Simulation summary

Within r²SCAN shifted to the HSE06 gap, Li2AuPS4 (space group I-4) is found to have an absorption threshold for vertical transitions at α = 1 μm⁻¹ of 3.14 eV, a calculated absorption onset relative to the band gap of 0.07 eV, an absorption threshold for vertical transitions at α = 10 μm⁻¹ of 3.73 eV, a coefficient of direct absorption for 589 nm light of 0.00 per μm and an ideal solar conversion efficiency of a 0.5 micron thick PV cell without phonon-assisted absorption of 3.1 %. Ba2BrF3 (space group P-3m1) was studied in r²SCAN shifted to the HSE06 gap, where its absorption threshold for vertical transitions at α = 1 μm⁻¹ equals 6.72 eV, its calculated absorption onset relative to the band gap equals 0.01 eV, its absorption threshold for vertical transitions at α = 10 μm⁻¹ equals 7.21 eV, its coefficient of direct absorption for 589 nm light equals 0.00 per μm and its ideal solar conversion efficiency of a 0.5 micron thick PV cell without phonon-assisted absorption equals 0.0 %. PbGeO3 (space group R-3, No. 148) was studied in r²SCAN shifted to the HSE06 gap, where its absorption threshold for vertical transitions at α = 1 μm⁻¹ equals 4.46 eV, its calculated absorption onset relative to the band gap equals 0.61 eV, its absorption threshold for vertical transitions at α = 10 μm⁻¹ equals 4.88 eV, its coefficient of direct absorption for 589 nm light equals 0.00 per μm and its ideal solar conversion efficiency of a 0.5 micron thick PV cell without phonon-assisted absorption equals 0.0 %. Within r²SCAN shifted to the HSE06 gap, CaTiWO6 (space group P-31c) is found to have an absorption threshold for vertical transitions at α = 1 μm⁻¹ of 4.97 eV, a calculated absorption onset relative to the band gap of 0.07 eV, an absorption threshold for vertical transitions at α = 10 μm⁻¹ of 5.06 eV, a coefficient of direct absorption for 589 nm light of 0.00 per μm and an ideal solar conversion efficiency of a 0.5 micron thick PV cell without phonon-assisted absorption of 0.0 %. Within r²SCAN shifted to the HSE06 gap, Na2NpF8 (space group I4/mmm) is found to have an absorption threshold for vertical transitions at α = 1 μm⁻¹ of 4.59 eV, a calculated absorption onset relative to the band gap of 1.37 eV, an absorption threshold for vertical transitions at α = 10 μm⁻¹ of 4.88 eV, a coefficient of direct absorption for 589 nm light of 0.00 per μm and an ideal solar conversion efficiency of a 0.5 micron thick PV cell without phonon-assisted absorption of 0.5 %. K2B2S7 (space group C2/c) was studied in r²SCAN shifted to the HSE06 gap, where its absorption threshold for vertical transitions at α = 1 μm⁻¹ equals 3.96 eV, its calculated absorption onset relative to the band gap equals 0.23 eV, its absorption threshold for vertical transitions at α = 10 μm⁻¹ equals 4.41 eV, its coefficient of direct absorption for 589 nm light equals 0.00 per μm and its ideal solar conversion efficiency of a 0.5 micron thick PV cell without phonon-assisted absorption equals 0.1 %. Sr2ZnF6 (space group Cmce) was studied in r²SCAN shifted to the HSE06 gap, where its absorption threshold for vertical transitions at α = 1 μm⁻¹ equals 8.20 eV, its calculated absorption onset relative to the band gap equals 0.95 eV, its absorption threshold for vertical transitions at α = 10 μm⁻¹ equals 8.87 eV, its coefficient of direct absorption for 589 nm light equals 0.00 per μm and its ideal solar conversion efficiency of a 0.5 micron thick PV cell without phonon-assisted absorption equals 0.0 %. Within r²SCAN+rVV10 shifted to the HSE06 gap, Rb4InI5 (space group I4, No. 79) is found to have an absorption threshold for vertical transitions at α = 1 μm⁻¹ of 3.51 eV, a calculated absorption onset relative to the band gap of 0.01 eV, an absorption threshold for vertical transitions at α = 10 μm⁻¹ of 3.51 eV, a coefficient of direct absorption for 589 nm light of 0.00 per μm and an ideal solar conversion efficiency of a 0.5 micron thick PV cell without phonon-assisted absorption of 1.2 %. C7H12AgNO3S (space group C2) was studied in r²SCAN+rVV10 shifted to the HSE06 gap, where its absorption threshold for vertical transitions at α = 1 μm⁻¹ equals 4.64 eV, its calculated absorption onset relative to the band gap equals 0.03 eV, its absorption threshold for vertical transitions at α = 10 μm⁻¹ equals 5.69 eV, its coefficient of direct absorption for 589 nm light equals 0.00 per μm and its ideal solar conversion efficiency of a 0.5 micron thick PV cell without phonon-assisted absorption equals 0.0 %. Within r²SCAN+rVV10 shifted to the HSE06 gap, C18H30O24Zn3 (space group C2) is found to have an absorption threshold for vertical transitions at α = 1 μm⁻¹ of 4.46 eV, a calculated absorption onset relative to the band gap of 0.07 eV, an absorption threshold for vertical transitions at α = 10 μm⁻¹ of 4.49 eV, a coefficient of direct absorption for 589 nm light of 0.00 per μm and an ideal solar conversion efficiency of a 0.5 micron thick PV cell without phonon-assisted absorption of 0.0 %. Within r²SCAN+rVV10 shifted to the HSE06 gap, PbN2I2 (space group C2/m, No. 12) is found to have an absorption threshold for vertical transitions at α = 1 μm⁻¹ of 3.59 eV, a calculated absorption onset relative to the band gap of 0.29 eV, an absorption threshold for vertical transitions at α = 10 μm⁻¹ of 3.94 eV, a coefficient of direct absorption for 589 nm light of 0.00 per μm and an ideal solar conversion efficiency of a 0.5 micron thick PV cell without phonon-assisted absorption of 0.8 %. MoO2F2 (space group Pmc21) was studied in r²SCAN+rVV10 shifted to the HSE06 gap, where its absorption threshold for vertical transitions at α = 1 μm⁻¹ equals 5.08 eV, its calculated absorption onset relative to the band gap equals 1.06 eV, its absorption threshold for vertical transitions at α = 10 μm⁻¹ equals 5.17 eV, its coefficient of direct absorption for 589 nm light equals 0.00 per μm and its ideal solar conversion efficiency of a 0.5 micron thick PV cell without phonon-assisted absorption equals 0.0 %. Within r²SCAN+rVV10 shifted to the HSE06 gap, orthorhombic acetic acid (C2H4O2) is found to have an absorption threshold for vertical transitions at α = 1 μm⁻¹ of 7.12 eV, a calculated absorption onset relative to the band gap of 0.04 eV, an absorption threshold for vertical transitions at α = 10 μm⁻¹ of 8.22 eV, a coefficient of direct absorption for 589 nm light of 0.00 per μm and an ideal solar conversion efficiency of a 0.5 micron thick PV cell without phonon-assisted absorption of 0.0 %. Within r²SCAN+rVV10 shifted to the HSE06 gap, ZnPt(NH3)4(C2O4)2·4H2O (space group Immm, No. 71) is found to have an absorption threshold for vertical transitions at α = 1 μm⁻¹ of 4.96 eV, a calculated absorption onset relative to the band gap of 0.25 eV, an absorption threshold for vertical transitions at α = 10 μm⁻¹ of 6.60 eV, a coefficient of direct absorption for 589 nm light of 0.00 per μm and an ideal solar conversion efficiency of a 0.5 micron thick PV cell without phonon-assisted absorption of 0.0 %. Within r²SCAN+rVV10 shifted to the HSE06 gap, C19H16O2 (space group P-1) is found to have an absorption threshold for vertical transitions at α = 1 μm⁻¹ of 3.98 eV, a calculated absorption onset relative to the band gap of 0.05 eV, an absorption threshold for vertical transitions at α = 10 μm⁻¹ of 3.98 eV, a coefficient of direct absorption for 589 nm light of 0.00 per μm and an ideal solar conversion efficiency of a 0.5 micron thick PV cell without phonon-assisted absorption of 0.0 %. Rb2KNiF6 (space group I4/mmm, No. 139) was studied in r²SCAN+U shifted to the HSE06 gap, where its absorption threshold for vertical transitions at α = 1 μm⁻¹ equals 3.11 eV, its calculated absorption onset relative to the band gap equals 0.14 eV, its absorption threshold for vertical transitions at α = 10 μm⁻¹ equals 4.86 eV, its coefficient of direct absorption for 589 nm light equals 0.00 per μm and its ideal solar conversion efficiency of a 0.5 micron thick PV cell without phonon-assisted absorption equals 1.4 %. RbCl5 (space group Cm, No. 8) was studied in r²SCAN+rVV10 shifted to the HSE06 gap, where its absorption threshold for vertical transitions at α = 1 μm⁻¹ equals 3.88 eV, its calculated absorption onset relative to the band gap equals 0.28 eV, its absorption threshold for vertical transitions at α = 10 μm⁻¹ equals 4.24 eV, its coefficient of direct absorption for 589 nm light equals 0.00 per μm and its ideal solar conversion efficiency of a 0.5 micron thick PV cell without phonon-assisted absorption equals 0.2 %. CsRb3P2O7 (space group C2/m, No. 12) was studied in r²SCAN shifted to the HSE06 gap, where its absorption threshold for vertical transitions at α = 1 μm⁻¹ equals 7.63 eV, its calculated absorption onset relative to the band gap equals 1.38 eV, its absorption threshold for vertical transitions at α = 10 μm⁻¹ equals 8.02 eV, its coefficient of direct absorption for 589 nm light equals 0.00 per μm and its ideal solar conversion efficiency of a 0.5 micron thick PV cell without phonon-assisted absorption equals 0.0 %. BiCl3 (space group Pnma, No. 62) was studied in r²SCAN shifted to the HSE06 gap with spin–orbit coupling, where its absorption threshold for vertical transitions at α = 1 μm⁻¹ equals 3.65 eV, its calculated absorption onset relative to the band gap equals 0.11 eV, its absorption threshold for vertical transitions at α = 10 μm⁻¹ equals 3.73 eV, its coefficient of direct absorption for 589 nm light equals 0.00 per μm and its ideal solar conversion efficiency of a 0.5 micron thick PV cell without phonon-assisted absorption equals 0.7 %. Within r²SCAN shifted to the HSE06 gap, suolunite (Ca2Si2O5(OH)2·H2O) is found to have an absorption threshold for vertical transitions at α = 1 μm⁻¹ of 7.46 eV, a calculated absorption onset relative to the band gap of 0.39 eV, an absorption threshold for vertical transitions at α = 10 μm⁻¹ of 8.47 eV, a coefficient of direct absorption for 589 nm light of 0.00 per μm and an ideal solar conversion efficiency of a 0.5 micron thick PV cell without phonon-assisted absorption of 0.0 %. ordered Cs0.5K0.5Cl (space group R-3m, No. 166) was studied in r²SCAN+rVV10 shifted to the HSE06 gap, where its absorption threshold for vertical transitions at α = 1 μm⁻¹ equals 6.37 eV, its calculated absorption onset relative to the band gap equals 0.04 eV, its absorption threshold for vertical transitions at α = 10 μm⁻¹ equals 6.91 eV, its coefficient of direct absorption for 589 nm light equals 0.00 per μm and its ideal solar conversion efficiency of a 0.5 micron thick PV cell without phonon-assisted absorption equals 0.0 %. Within r²SCAN+rVV10 shifted to the HSE06 gap, C14H13N3O2S (space group P-1, No. 2) is found to have an absorption threshold for vertical transitions at α = 1 μm⁻¹ of 3.36 eV, a calculated absorption onset relative to the band gap of 0.01 eV, an absorption threshold for vertical transitions at α = 10 μm⁻¹ of 3.36 eV, a coefficient of direct absorption for 589 nm light of 0.00 per μm and an ideal solar conversion efficiency of a 0.5 micron thick PV cell without phonon-assisted absorption of 1.7 %. MgNiGa4O8 (space group R3m, No. 160) was studied in r²SCAN+U shifted to the HSE06 gap, where its absorption threshold for vertical transitions at α = 1 μm⁻¹ equals 4.56 eV, its calculated absorption onset relative to the band gap equals 1.28 eV, its absorption threshold for vertical transitions at α = 10 μm⁻¹ equals 5.29 eV, its coefficient of direct absorption for 589 nm light equals 0.00 per μm and its ideal solar conversion efficiency of a 0.5 micron thick PV cell without phonon-assisted absorption equals 0.1 %. LiSrMoF6 (space group P312) was studied in r²SCAN+U shifted to the HSE06 gap, where its absorption threshold for vertical transitions at α = 1 μm⁻¹ equals 7.57 eV, its calculated absorption onset relative to the band gap equals 3.01 eV, its absorption threshold for vertical transitions at α = 10 μm⁻¹ equals 8.47 eV, its coefficient of direct absorption for 589 nm light equals 0.00 per μm and its ideal solar conversion efficiency of a 0.5 micron thick PV cell without phonon-assisted absorption equals 0.0 %. Within r²SCAN+U shifted to the HSE06 gap, NaUCl5 (space group C2/c, No. 15) is found to have an absorption threshold for vertical transitions at α = 1 μm⁻¹ of 4.50 eV, a calculated absorption onset relative to the band gap of 1.15 eV, an absorption threshold for vertical transitions at α = 10 μm⁻¹ of 4.82 eV, a coefficient of direct absorption for 589 nm light of 0.00 per μm and an ideal solar conversion efficiency of a 0.5 micron thick PV cell without phonon-assisted absorption of 0.2 %. Within r²SCAN shifted to the HSE06 gap, CaGa2Se2S2 (space group Cccm, No. 66) is found to have an absorption threshold for vertical transitions at α = 1 μm⁻¹ of 3.99 eV, a calculated absorption onset relative to the band gap of 0.84 eV, an absorption threshold for vertical transitions at α = 10 μm⁻¹ of 4.14 eV, a coefficient of direct absorption for 589 nm light of 0.00 per μm and an ideal solar conversion efficiency of a 0.5 micron thick PV cell without phonon-assisted absorption of 0.0 %. Within r²SCAN+rVV10 shifted to the HSE06 gap, C12H8AgN3O3S (space group P-1, No. 2) is found to have an absorption threshold for vertical transitions at α = 1 μm⁻¹ of 3.30 eV, a calculated absorption onset relative to the band gap of 0.13 eV, an absorption threshold for vertical transitions at α = 10 μm⁻¹ of 3.82 eV, a coefficient of direct absorption for 589 nm light of 0.00 per μm and an ideal solar conversion efficiency of a 0.5 micron thick PV cell without phonon-assisted absorption of 2.1 %. Within r²SCAN shifted to the HSE06 gap, LiBaGdO3 (space group Cmcm, No. 63) is found to have an absorption threshold for vertical transitions at α = 1 μm⁻¹ of 4.78 eV, a calculated absorption onset relative to the band gap of 0.36 eV, an absorption threshold for vertical transitions at α = 10 μm⁻¹ of 5.96 eV, a coefficient of direct absorption for 589 nm light of 0.00 per μm and an ideal solar conversion efficiency of a 0.5 micron thick PV cell without phonon-assisted absorption of 0.0 %. GdMgB5O10 (space group P21/c, No. 14) was studied in r²SCAN shifted to the HSE06 gap, where its absorption threshold for vertical transitions at α = 1 μm⁻¹ equals 7.84 eV, its calculated absorption onset relative to the band gap equals 0.05 eV, its absorption threshold for vertical transitions at α = 10 μm⁻¹ equals 9.97 eV, its coefficient of direct absorption for 589 nm light equals 0.00 per μm and its ideal solar conversion efficiency of a 0.5 micron thick PV cell without phonon-assisted absorption equals 0.0 %. LiBe2AlS4 (space group I-42m, No. 121) was studied in r²SCAN shifted to the HSE06 gap, where its absorption threshold for vertical transitions at α = 1 μm⁻¹ equals 4.92 eV, its calculated absorption onset relative to the band gap equals 0.70 eV, its absorption threshold for vertical transitions at α = 10 μm⁻¹ equals 5.98 eV, its coefficient of direct absorption for 589 nm light equals 0.00 per μm and its ideal solar conversion efficiency of a 0.5 micron thick PV cell without phonon-assisted absorption equals 0.0 %. Within r²SCAN+U shifted to the HSE06 gap, V2O3F3 (space group C2, No. 5) is found to have an absorption threshold for vertical transitions at α = 1 μm⁻¹ of 2.91 eV, a calculated absorption onset relative to the band gap of 0.13 eV, an absorption threshold for vertical transitions at α = 10 μm⁻¹ of 3.70 eV, a coefficient of direct absorption for 589 nm light of 0.00 per μm and an ideal solar conversion efficiency of a 0.5 micron thick PV cell without phonon-assisted absorption of 5.1 %. Within r²SCAN shifted to the HSE06 gap, SrSn(SO4)2 (space group P-3) is found to have an absorption threshold for vertical transitions at α = 1 μm⁻¹ of 4.98 eV, a calculated absorption onset relative to the band gap of 0.10 eV, an absorption threshold for vertical transitions at α = 10 μm⁻¹ of 4.99 eV, a coefficient of direct absorption for 589 nm light of 0.00 per μm and an ideal solar conversion efficiency of a 0.5 micron thick PV cell without phonon-assisted absorption of 0.0 %.